Computed values

DFT-r2SCAN gives Li4EuIn (I4/mmm) a volume of 27.6 Å³ per atom.
DFT-r2SCAN gives HfNiBi (#216) a volume of 19.9 Å³ per atom.
DFT-r2SCAN predicts that an As_{i} center in HfTi2N4 (#63) has a binding energy of one added As atom of -3.11 eV, a volume that one added As atom takes up of 17.3 Å³ and a change of the cell's net moment with one As atom added of 0.00 μB.
DFT-r2SCAN predicts that the (310) facet of Nb3As (#223) has a surface energy of 2.16 J/m².
DFT-r2SCAN predicts that CaRhGe (#129) has a bulk modulus of 75 GPa.
DFT-r2SCAN gives the (10-14) facet of Hf2CuAl3 (#166) a surface energy of 2.03 J/m².
DFT-r2SCAN gives PrMg4Pd2 (#136) a bulk modulus of 65 GPa.
DFT-r2SCAN predicts that Sc2Ge (Pnma) has a formation energy of -0.74 eV per atom.
r2SCAN+rVV10 gives the (110) facet of pyrochlore mercury pyroantimonate (remark: may be polar) a surface energy of 1.74 J/m².
r2SCAN+rVV10 predicts that Ba2HfO4 (#139) has a density of 7.42 g/cm³, an energy above competing phases of -9 meV/atom and a cohesive energy of 6.71 eV/atom.
DFT-r2SCAN gives ScCoAl (Cmcm) (elements: metals) an energy of the cheapest swap of two unlike atoms of 0.13 eV.
DFT-r2SCAN gives Os2Al3 (#139) a net magnetic moment of 0.00 μB per atom.
a search for hops corrected in HSE06 (with a learned potential, which alone relaxed some or all structures) predicts that Ti2SnO6 (#162) (ion: O, by: vacancy, directions: 1) (remark: here with no correction for the supercell's size) has a migration barrier for O by vacancies along the easiest path, by HSE06 of 1.32 eV.
DFT-PBEsol predicts that the dilute limit of Si doping in InHf3N2 (#194) has a heat of solution of Si on N's site of 1.28 eV, a heat of solution of Si on N's site at saturation of 2.85 eV and a change of volume by one atom of Si on N's site of 15.9 Å³.
DFT-r2SCAN predicts that manganese (#229) has a mean energy of a set of vacancies of 1.34 eV.
DFT-PBEsol gives the (110) facet of Ba2PdGe3 (#69) a surface energy of 0.71 J/m².
DFT-r2SCAN predicts that the (201) facet of Y4Se3S2 (#12) has a work function of 3.25 eV.
DFT-r2SCAN gives CdZn2O3 (#36) a formation energy of -1.48 eV per atom.
DFT-r2SCAN predicts that half-Heusler HfCoBi (F-43m) has a volume of 19.4 Å³ per atom.
r2SCAN+rVV10 predicts that ordered AgAlTe1.5S0.5 (#5) has a density of 5.14 g/cm³, an energy above competing phases of 37 meV/atom and a cohesive energy of 3.55 eV/atom.
r2SCAN+U gives Na3MnO4 (#31) a volume of 14.5 Å³ per atom.
r2SCAN+rVV10 gives a V_{Ag}^× center in ScAgPo2 (#164) (Ag-rich) a formation energy of -0.45 eV.
DFT-r2SCAN gives HfCu3 (Pm-3m) a density of 10.64 g/cm³, a cohesive energy of 4.41 eV/atom and a states at Fermi level of 0.881 per eV per atom.
DFT-r2SCAN predicts that FeIr8 (#139) has a largest atomic moment of 3.07 μB, a magnetisation of 0.17 T, a size of the spin polarisation at Fermi level of 17 % and a lead of parallel spins over the best other order of 103 meV per magnetic atom.